Calculated properties

rev-vdW-DF2 predicts that the formation of cyclo[CCHCHCHCH]* and H* from a chemisorbed Cp ligand on W(110) has a C-H distance in the transition state (breaking bond) of 1.63 Å, a magnitude of the transition state's imaginary frequency (rigid slab) of 1166 cm-1, a net Bader charge on the adsorbate in the transition state of -1.26 e and a zero-point correction to the forward barrier of -0.18 eV.
DFT-r2SCAN predicts that Al at the Σ5 (310)[001] symmetric tilt grain boundary in fcc Cu (substituting on the most open Cu site, one solute atom per 0.81 nm²) (remark: this method missed its lab check) has a segregation energy from a substitutional site in bulk Cu (negative if bound) of -0.19 eV.
RPBE//r2SCAN+rVV10 gives the etch step (*Si)SiHCl2 → *SiCl + SiHCl(g) (SiHCl leaving) on Si(111), with one H on each top Si atom (1.15 nm² cell) (remark: r2SCAN+rVV10 missed its lab check on desorption) a reaction energy (to the separated products) of 1.79 eV.
harmonic transition-state theory on r2SCAN+rVV10//rev-vdW-DF2 predicts that SiHF* → SiH* + F* on Ru(0001) (remark: the same calculation in rev-vdW-DF2 missed its lab check on barriers; a bond is so stretched that an adsorbate may be little more than its pieces; the barrier may be far too high, as the path may not begin at the reactant's lowest pose) has a log10 of the forward rate constant in s⁻¹ (200 °C) of -4.1, a log10 of the forward rate constant in s⁻¹ (300 °C) of -1.1 and a log10 of the forward rate constant in s⁻¹ (400 °C) of 1.0.
DFT-HSE06 predicts that the (Ge_Si–C_Si) defect complex in α-quartz silica [P3221, trigonal] (charge +1, spin 1/2, about C1 symmetry, nucleus: Si with 4 O at 1.61 Å, 4.12 Å from the atom with the most spin) (remark: the isotropic part lacks core polarization) has an isotropic ²⁹Si hyperfine coupling a of -0.71 MHz and an axial ²⁹Si hyperfine coupling b (A∥ = a + 2b) of -0.33 MHz.
HSE06-D3(BJ)//r2SCAN+rVV10 gives the reaction Al* + 3 F* + 2 H2O(g) → Al vacancy + AlF(OH)2(g) + 2 HF(g) at a top Al atom (originally bonded to 3 O and 3 F) on fluorinated α-Al2O3(0001), with 15.3 F per nm² (1.37 nm² cell) (remark: r2SCAN+rVV10 missed its lab check on which materials etch) an overall reaction energy per atom removed of 5.49 eV.
r2SCAN-D4//PBE0-D3(BJ) predicts that the gas-phase reaction Mg(NEtMe)2 → MgH(NEtMe) + MeN=CHMe (remark: not checked against measurements; the saddle lies below the separated products) has an activation enthalpy at 298 K (one step) of 104.2 kJ/mol.
HSE06 on r2SCAN+rVV10 geometries predicts that strontium-doped ZrO2 in the polar Pca2_1 phase, Sr on 3.12% of cation sites with compensating V_O on 1.56% of O sites (Zr31SrO63 SQS (one configuration), (001) film strained biaxially by -2%, collective polarization reversal, o-t-o path) has a calculated band gap (at the transition state) of 5.3 eV.